{"formula": "16-formula-unit anatase TiO2 cell containing 1 substitutional Nd_Ti and 1 interstitial H_i", "case": "most favorable arrangement found, cell and ions relaxed, space group Pm, axes referred to ideal anatase, a ≤ b", "xc": "PBEsol", "remark": "not checked against measurements", "unit cell parameter a [Å]": 3.774, "b-axis length [Å]": 3.790, "cell length c [Å]": 9.943, "formula unit volume V_fu [Å³]": 35.55, "maximum lattice angle deviation from 90° [°]": 0.6}